tetragonal BaRhIn5 (P4/mmm) | DFT-r2SCAN | absorption cross section per unit volume of a small sphere in water from 400 to 700 nm 19 μm²/μm³ | absorption cross section per unit volume of a small sphere in water from 700 to 1350 nm 3.8 μm²/μm³
tetragonal MgNi4P3 (P4/mmm) | DFT-r2SCAN | absorption cross section per unit volume of a small sphere in water from 400 to 700 nm 18 μm²/μm³ | absorption cross section per unit volume of a small sphere in water from 700 to 1350 nm 8.1 μm²/μm³